First-principles data

Calculations on V2ON (P4/mmm) with DFT (PBEsol) (remark: doubtful: it includes the strain energy of another functional's geometry) yield an enthalpy of mixing ΔH_mix from the Fm-3m end members VO and VN of -16.32 meV/atom.